First-principles data

Task: estimate the PBEsol result for ZrBe5 (R32, no. 155) (remark: doubtful: it includes the strain energy of another functional's geometry).
Answer: energy of mixing from Be and Zr in the P63/mmc structure 347.8 meV/atom